DFT results

When Cs4Pb2Cl4IBr3 in Amm2, No. 38 is calculated with DFT (PBEsol), the computed band gap is 2.28 eV. We ran DFT (PBEsol) on Au2CuAgIn4Te8 in Amm2, No. 38 (+3% biaxial strain in the (001) plane, other dimensions held) and found that its computed band gap is 0.00 eV. We ran HSE06 hybrid DFT on Ti3AlC2 in P63/mmc (+4.5% shear strain between [1-100] and [0001]) and found that its computed band gap is 0.00 eV. In the lab, unstrained Ti3AlC2 (MAX phase, P63/mmc) shows a band gap of 0 eV (a metal, no gap). We ran DFT-LDA on β-CsPbBr3 (-3% uniaxial strain along [001]) and found that its computed band gap is 1.80 eV. When Ni5Ag3 in Cmmm, No. 65 is calculated with HSE12s (remark: doubtful: it relaxed to a cell whose proportions differ from the given one's by over 8%), the computed band gap is 0.00 eV. We ran DFT-LDA on β-cristobalite SiO2 in I-42d, No. 122 (+2.25% shear strain between [100] and [001]) and found that its computed band gap is 5.61 eV. Experimentally, unstrained SiO2 (quartz, P3121) has a band gap of 9.0 eV (approximate). We ran r2SCAN meta-GGA on CuAgAl2Te4 in P1, No. 1 (+3% biaxial strain in the (001) plane, other dimensions held) and found that its computed band gap is 0.28 eV. When Na2ZnSnSe4 in I-42m, No. 121 is calculated with DD-RSH-CAM, the computed band gap is 2.65 eV.